Computed values

F segregated to a substitutional site at the Σ5 (310)[001] STGB in fcc Cu, one F atom per 0.20 nm² of boundary, pulled along its normal at 0 K with the lateral lattice held, 40-site bicrystal 3.6 Å across at its narrowest with boundaries 12 Å apart, strain counted from the clean bicrystal's length by r2SCAN (remark: not fully relaxed) → radius of the largest cavity at a strain of 21%, from its centre to the nearest nucleus 2.9 Å, peak sideways sliding between neighbouring atoms at ε = 21% 2.7 Å